First-principles data

Within r2SCAN, an O atom (bonded to 1 In and 3 Zn; 2.92 Å from the defect) at an O vacancy holding two H (charge +2; as one H on metal and a hydroxyl; the missing O was bonded to 3 In and 1 Zn; nearest metals Zn at 2.1 Å, In at 2.1 Å, In at 2.2 Å, In at 2.7 Å and Zn at 2.8 Å) in a-In-Zn-O (cation ratio In:Zn = 1:3) (remark: not checked against measurements; a learned potential made the glass; without the cell's charged background, about 0.2 eV higher per unit of positive charge; with the core hole its sign may differ) is found to have an initial-state O 1s core-level shift (CLS) from the mean O binding energy in the defect-free film of 0.09 eV and an initial-state contribution to the O 1s binding energy shift, referenced to the same atom with no defect present of -0.05 eV.
Within r2SCAN, Au on Ga's site in ZnInGaO4 (R3m) (ordered model, neutral) is found to have an on-site force constant of Au along the softest direction of 7.5 eV/Å², an intermediate principal value of the onsite force-constant tensor Φii of the gold atom of 30.0 eV/Å² and an on-site IFC of Au (stiffest axis) of 36.4 eV/Å².